DFT results

cubic Al4RhCu3 in Im-3m
functional: hybrid DFT (HSE06)
E_form: -0.51 eV atom⁻¹

triclinic As2OSeS in P1
functional: SevenNet-0+D3(BJ) (machine-learned potential)
remark: doubtful: the cell and its end members may not have kept one structure
ΔH_mix relative to As2OS2 (P1) and As2OSe2 (P1): 5.183 meV/atom